Calculated properties

[PBE+D3(BJ)] K3Cl2Br (Immm, #71), (001)-oriented surface, 6.9 Å thick layer: electron affinity = 0.78 eV